{"compound": "clean gold (111) surface", "system": "ordered monolayer of the thiol C6H5F9S (R-SH → RS* + ½ H2, R = 1H,1H,2H,2H-perfluorohexyl), 1-molecule cell, 2.75 molecules/nm²", "method": "rev-vdW-DF2", "remark": "this kind of calculation missed its lab check; without the metal adatoms that real thiolates bind; such tilts were far too large; without the herringbone reconstruction", "tilt of the tails from the surface normal [degrees]": 55}